Zr₂Ge [I4/mmm], (100) slab, thickness t = 5.8 Å
functional: DFT (PBEsol)
work function: 3.59 eV

AuPtNb [Cmcm], (001) slab, thickness t = 11.6 Å
functional: optB88-vdW
work function: 4.77 eV

Al₂InTi₃ [P4/mmm], (110) slab, thickness t = 4.0 Å
functional: DFT (PBEsol)
work function: 4.06 eV

AgSc₄Mg, (101) slab, ~13 Å thick, outermost Sc replaced by Y
functional: vdW-DF-C09
work function: 2.49 eV

Al5Se8, (001) film, about 10 Å thick, with Te for the outermost Se
functional: HSE06 hybrid DFT
remark: doubtful
work function: 5.68 eV

Al₃Ni₂CoZr₃, (10-10) slab, ~12 Å thick, indexed on the ordered crystal's axes, outermost Ni replaced by Pd
functional: optB88-vdW
work function: 3.45 eV

Al₃Au₂RhHf₃ [P-62m], (10-10) slab, thickness t = 17.3 Å
functional: vdW-DF-cx
work function: 3.30 eV

SnZr₈ [I4/mmm], (110) slab, thickness t = 6.8 Å
functional: HISS
work function: 3.78 eV

SrMg4Ga2 [Cmmm], (100) surface, 4.5 Å film
functional: r2SCAN meta-GGA
work function: 3.10 eV

InAl2C [P63/mmc], (10-10) surface, 5.4 Å film
functional: HISS
work function: 4.26 eV

CoTeI [Pmmn], free-standing 2D crystal, 2L
functional: r2SCAN+rVV10
work function: 5.27 eV

Cu₂LaP₂ [I4/mmm], (100) slab, thickness t = 11.6 Å
functional: DFT (PBEsol)
work function: 4.05 eV

NiAl5 [P4/mmm], (110) surface, 5.9 Å film
functional: r2SCAN meta-GGA
work function: 4.52 eV

TaNbNi2Al4 [Cm], (010) surface, 9.4 Å film
functional: r2SCAN+rVV10
work function: 4.36 eV

BaBi5 [Immm], (100) surface, 10.1 Å film
functional: r2SCAN+SOC
work function: 3.48 eV

AgAuZr₂ [P4mm], (110) slab, thickness t = 9.8 Å
functional: rVV10
work function: 4.40 eV

Y2Ir3Ga [P63/mmc], (10-10) surface, 4.7 Å film
functional: DFT (PBEsol)
work function: 3.45 eV

La2CrAl3 [P63/mmc], (10-10) surface, 4.9 Å film
functional: r2SCAN meta-GGA
work function: 2.80 eV

Ti₂SbTe₂ [R-3m], free-standing 2D crystal, layer count 1
functional: r2SCAN+D3(BJ)
work function: 4.80 eV

Zn₂Sr [P6₃/mmc], (10-10) slab, thickness t = 10.0 Å
functional: DFT (PBEsol)
work function: 2.48 eV

Rh₃Mg₂Si [Cmmm], (010) slab, thickness t = 19.0 Å
functional: HSE06 hybrid DFT
work function: 4.41 eV

YbHg2 [P6/mmm], (11-20) surface, 9.7 Å film
functional: DFT (PBEsol)
work function: 3.93 eV

CuTiHf [I4mm], (110) slab, thickness t = 4.3 Å
functional: AM05
work function: 3.31 eV

MoSi₂, (101) slab, thickness ≈ 12 Å
functional: PBEsol+SOC
work function: 5.04 eV

Si₂Te₃, free-standing 2D crystal
functional: r2SCAN meta-GGA
work function: 4.74 eV

TiNb₃C₂Ge₂ [P3m1], (11-20) slab, thickness t = 7.9 Å
functional: HSE12s
work function: 3.96 eV

Al₂Ti₂Hf, (100) slab, ~7 Å thick, indexed on the ordered crystal's axes, outermost Al replaced by In
functional: r2SCAN meta-GGA
work function: 4.02 eV

Bi₂ZnF₁₂, neutral F vacancy (site 3 of 6) in a sheet, 30-atom simulation cell
functional: HSE06 hybrid DFT
remark: doubtful: a missing or small moment may come from starting with too little spin, or none
work function: 8.41 eV

ReMoS₂Se₂ [Pm], free-standing 2D crystal, layer count 1
functional: rev-vdW-DF2
work function: 4.60 eV

AlPt₂Y [P6₃/mmc], (11-20) slab, thickness t = 10.8 Å
functional: r2SCAN meta-GGA
work function: 3.95 eV

AgCu3Ni2Sn2 [R-3m], (11-20) surface, 4.3 Å film
functional: r2SCAN meta-GGA
work function: 4.45 eV

Mn₃Nb₂Ta [P4/mmm], (110) slab, thickness t = 4.3 Å
functional: DFT (PBEsol)
work function: 4.45 eV